DFT results

compound & space group & system & method & ΔEf [eV] \\
\hline
orthorhombic La2Ni2Ga & Cmmm & neutral nickel vacancy defect, 30-atom host supercell, chemical potentials taken from the elemental phases & r2SCAN+rVV10 & 0.52 \\